Simulation summary

Formula	Symmetry	Theory	Energy of formation [eV/atom]
Zn3MnS4	No. 121	r²SCAN	-1.00